Calculated properties

- antipolar Pbca-ZrO$_2$ with 3.12% of the host cations replaced by calcium and 3.12% by tungsten, zero stress, one Zr$_{30}$CaWO$_{64}$ special quasirandom structure (SQS): HSE06 on r2SCAN+rVV10 geometries (remark: not checked against measurements) highest filled level relative to the polar Pca21 phase's (aligned at the anions) -0.13 eV, lowest empty level relative to the polar Pca21 phase's (aligned at the anions) -0.06 eV
- Sr/Ta co-doped orthorhombic Pbcn HfO$_2$ with 6.25% Sr and 12.5% Ta on the cation sites, zero stress, one Hf$_{26}$Ta$_4$Sr$_2$O$_{64}$ special quasirandom structure (SQS): HSE06 on r2SCAN+rVV10 geometries (remark: not checked against measurements) highest filled level relative to the polar Pca21 phase's (aligned at the anions) -0.18 eV, lowest empty level relative to the polar Pca21 phase's (aligned at the anions) -0.08 eV
- tetragonal (P42/nmc) Hf0.75Zr0.25O2 with Sr on 3.12% of the cation sites and compensating vacancies on 1.56% of the O sites, stress-free, one quasi-random Hf23Zr8SrO63 cell: HSE06 on r2SCAN+rVV10 geometries (remark: not checked against measurements; the tetragonal cell is distorted, and is tetragonal only on average) highest filled level relative to the polar Pca21 phase's (aligned at the anions) -0.05 eV, lowest empty level relative to the polar Pca21 phase's (aligned at the anions) 0.48 eV